DFT results

r²SCAN molecular dynamics gives the recoil ejection of WH from the surface of initially clean W(110) with 28.3 H atoms added per nm² (WH kicked as a whole normal to and out of the surface, 10 W-W and 4 W-H bonds to the surface, W lying 1.73 Å below the top atom, 0.85 nm² lateral cell, 0 K) (remark: not checked against measurements) an estimated outward kinetic energy of the ejected WH4 after a recoil of 11.28 eV of 0.28 eV, an estimated outward kinetic energy of the ejected WH5 after a recoil of 11.9 eV of 0.63 eV and an estimated outward kinetic energy of the ejected WH3 after a recoil of 14.52 eV of 3.36 eV.